DFT results

Task: estimate the r2SCAN+D3(BJ) result for a (100) slab of Ta-Mo compound Ta₄Mo [No. 87] (slab thickness = 10.9 Å).
Answer: density of states within about 0.2 eV of the Fermi level 0.975 states/eV per atom